Q: What does DFT-LDA give for Ga₆P₃As₂Sb in P3m1, no. 156 (remark: doubtful)?
A: The computed gap between filled and empty levels is 0.000 eV.

Task: estimate the HSEsol result for a free-standing 2D crystal of boron phosphide (BP) in P6₃/mmc, no. 194 (2L).
Answer: electron affinity 4.75 eV

Task: estimate the PBE+D3(BJ) result for the (10-10) surface of PbCdS2 in R-3m (3.5 Å film) (remark: doubtful: it includes the strain energy of another functional's geometry).
Answer: surface energy 0.66 J/m2

Task: estimate the PBEsol+D3(BJ) result for a neutral vacant O site (VO) (site 1 of 5) in lanthanum metaphosphate (LaP₃O₉) in C222₁, no. 20 (relative to the pure elements, supercell of 26 atoms) (remark: doubtful: it includes the strain energy of another functional's geometry).
Answer: formation energy 3.88 eV

Task: estimate the AM05 result for the (001) AgAsO₂ surface in C2, no. 5 (slab thickness = 12.6 Å).
Answer: ionization energy 5.04 eV

Task: estimate the HSE06@PBE result for the (112̄0) MgPbSeTe surface in R3m, no. 160 (slab thickness = 4.3 Å).
Answer: computed smallest direct gap 2.866 eV

Q: What does PET-OMAD-S (machine-learned potential) give for gold indium selenide (AuInSe₂) in R3m, no. 160?
A: The bulk modulus is 50 GPa.

Task: estimate the DFT (PBEsol) result for the (10-10) surface of FePd in P63/mmc (7.0 Å film).
Answer: surface energy 1.77 J/m2

Task: estimate the PET-OMat-S+D3(BJ) (machine-learned potential) result for CdZn₂Te₂Se in P3m1, no. 156.
Answer: volume 28.3 Å³/atom

Task: estimate the DFT (PBEsol) result for the (010) orthorhombic cadmium stannate surface (slab thickness = 14.9 Å).
Answer: ionization energy 5.93 eV

Task: estimate the DFT (r2SCAN) result for Mg₂TiGeO₆ in R3, no. 146.
Answer: hole mass (harmonic mean over directions) 1.604 m_e

Experiment gives LiF (Fm-3m) a = 4.02 Å.
Q: What does DFT (r2SCAN) give for lithium fluoride (LiF) in Fm3̄m, no. 225?
A: The lattice constant a is 3.990 Å.

Task: estimate the vdW-DF result for the (100) ordered PbSe₀.₆Te₀.₄ surface in C2/m, no. 12 (slab thickness = 6.4 Å).
Answer: ionization energy 4.58 eV

Task: estimate the DFT (PBE) result for the (001) K₃Cl₂Br surface in Immm, no. 71 (slab thickness = 20.7 Å).
Answer: electron affinity 1.41 eV

Q: What does MEAM (force field) give for MnFe₂Ni₃ intermetallic in P2/m, no. 10?
A: The bulk modulus is 172 GPa.

Q: What does DFT (PBE) give for Sn substituting for Ga (SnGa) (site 2 of 2) in BaGa₂ intermetallic in P4/nmm, no. 129 (1-in-16 replacement)?
A: The density of states within about 0.4 eV of the Fermi level is 0.322 states/eV per atom.

Q: What does AM05 give for molybdenum nickel silicide (MoNiSi) in F4̄3m, no. 216?
A: The density of states within about 0.2 eV of the Fermi level is 1.238 states/eV per atom, the mean Fermi velocity is 1.957 10⁵ m/s, the spin polarisation near the Fermi level is 16.16 % and the largest spin moment on one atom is 0.820 μB.

Q: What does DFT (PBEsol) give for magnesium cyanamide (MgCN₂) in C2/m, no. 12?
A: The volume is 10.8 Å³/atom.

Q: What does rev-vdW-DF2 give for a sheet of MoO3-II in P21/m (1 layer)?
A: The mean electron effective mass is 0.60 m_e.

Task: estimate the DFT (PBEsol) result for the (001) facet of cobalt palladium silicide (CoPdSi₂) in P2₁, no. 4 (slab thickness = 13.8 Å).
Answer: work function 4.91 eV

Task: estimate the DFT (PBE) result for Sn₅SiGe₆ in P31m, no. 157.
Answer: highest zone-centre vibration of the computed cell 340.4 cm⁻¹ and energy of mixing from SiGe and SnGe in the P63mc structure 10.82 meV/atom

Task: estimate the DFT (PBE) result for a neutral vacant Cu site (VCu) (next to 4 As, 4 Co and 1 Sb) in Cu₂Co₂AsSb in P4mm, no. 99 (relative to the pure elements, supercell of 24 atoms).
Answer: formation energy -0.05 eV

Task: estimate the DFT (PBEsol) result for Ga substituting for Mg (GaMg) in wurtzite magnesium oxide (1-in-18 replacement).
Answer: lattice constant a 3.296 Å, lattice constant c 5.089 Å, mean distance from the doped site to its 4 nearest neighbours 1.911 Å and change in volume per atom 1.179 %

Q: What does DFT-LDA give for a neutral native In interstitial (Inᵢ) in indium aluminum phosphide (InAl₂P₃) in I4̄m2, no. 119 (30-atom supercell)?
A: The computed widest gap near the Fermi level is 0.849 eV and the computed gap between filled and empty levels is 0.000 eV.

Task: estimate the DFT-LDA result for the (001) facet of palladium bismuth antimonide (PdBiSb) in P1̄, no. 2 (slab thickness = 12.6 Å) (remark: doubtful: it includes the strain energy of another functional's geometry).
Answer: surface energy 0.49 J/m2

Task: estimate the r2SCAN+rVV10 result for a free-standing 2D crystal of tantalum molybdenum selenide (TaMoSe₄) in Cm, no. 8 (1-layer).
Answer: work function 5.62 eV

Q: What does DFT (PBEsol) give for neutral antisite Ge on the Sn sublattice (GeSn) in SnSi₂Ge₃ in P3m1, no. 156 (24-atom supercell)?
A: The mean outward shift of the defect site's first shell of neighbours is -0.116 Å and the largest shift of a host atom is 0.143 Å.

Q: What does PBE+D2 give for a (10-10) film of Ru (about 9 Å thick)?
A: The work function is 4.76 eV.

Task: estimate the r2SCAN+rVV10 result for a neutral Zr vacancy in cubic BaZrO3 in Pm-3m (40-atom cell, from the pure elements) (remark: doubtful: it includes the strain energy of another functional's geometry).
Answer: formation energy 17.52 eV

Q: What does MACE-MPA-0 (machine-learned potential) give for Li4H4SeSO10 in P1?
A: The transverse speed of sound in a polycrystal is 2.858 km/s and the elastic Debye temperature is 418.7 K.

Task: estimate the PBE+D3(BJ) result for niobium tungsten sulfide (NbWS₄) in P6̄m2, no. 187 (biaxially strained by +3% in the (0001) plane).
Answer: lattice constant a 3.324 Å and lattice constant c 11.93 Å

Q: What does DFT (PBEsol) give for the (112̄0) ordered Ge₀.₇₅Si₀.₂₅ surface in R3m, no. 160 (H-terminated 6.0 Å slab)?
A: The ionization energy is 4.63 eV.